Calculated properties

Crystal, System, Method, Remark, ΔHr at 298 K [eV]
the reaction Ru(cymene)(tmm)(g) + 38 O3(g) → Ru(s) + 14 CO2(g) + 38 O2(g) + 10 H2O(g), "cymene: p-cymene, tmm: trimethylenemethane", CCSD(T) with measured sublimation enthalpies, -, -140.69
reaction 2/3 Al(CH3)3(g) + MoO2Cl2(g) → Mo(s) + 2/3 AlCl3(g) + 2 CO(g) + 3 H2(g), -, ωB97M-V with measured sublimation enthalpies, this method missed its lab check, 0.03
reaction Ir(CH2CHCH2)(CO)3(g) + 1/2 H2(g) → Ir(s) + CH3CHCH2(g) + 3 CO(g), -, CCSD(T) with measured sublimation enthalpies, -, 0.76
reaction Rh(Me-amd)(CO)2(g) → Rh(s) + CH3NC(CH3)NCH2(g) + 2 CO(g) + 1/2 H2(g), "Me-amd: N,N'-dimethylacetamidinate", ωB97M-V with measured sublimation enthalpies, this method missed its lab check, 1.14
reaction 2 Ru(C6H6)(chd)(g) + 3 SiH3N(CH3)2(g) → Ru2Si3(s) + 2 C6H6(g) + 3 CH3NCH2(g) + 6 C2H2(g) + 8 H2(g), "chd: 1,3-cyclohexadiene", ωB97M-V with measured sublimation enthalpies and rev-vdW-DF2's formation energy of the solid, this method missed its lab check, 10.96
reaction Ni(Me-amd)2(g) + 2 SiH4(g) → NiSi2(s) + 2 CH3NC(CH3)NCH2(g) + 5 H2(g), "Me-amd: N,N'-dimethylacetamidinate", CCSD(T) with measured sublimation enthalpies and rev-vdW-DF2's formation energy of the solid, -, 0.22